compound & symmetry & case & method & mean distance from Si to 3 Si neighbours (for the defect's Si, 64-site cell, one k-point) [Å] & net spin moment [μB] \\
\hline
diamond cubic Si & Fd-3m & Bi on Si's site next to interstitial Si, charge +1, Cs symmetry & DFT (r2SCAN) & 2.456 & 0 \\